According to HSE06 hybrid DFT, monoclinic CuAsSe$_4$ (space group C2/m, No. 12) (remark: doubtful: it includes the strain energy of another functional's geometry) has an energy of formation of 0.1 eV/atom. At the DFT (PBEsol) level, tetragonal NiTi$_2$Si$_2$ (space group P4/mbm, No. 127) shows an energy of formation of -0.8 eV/atom. At the DFT (PBEsol) level, rhombohedral Ga$_3$AuZr$_2$ (space group R$\bar{3}$m, No. 166) shows an energy of formation of -0.6 eV/atom. At the HSE06 hybrid DFT level, tetragonal AlZn$_4$Rh$_5$ (space group P4/mmm, No. 123) (remark: doubtful: it includes the strain energy of another functional's geometry) shows an energy of formation of -0.7 eV/atom.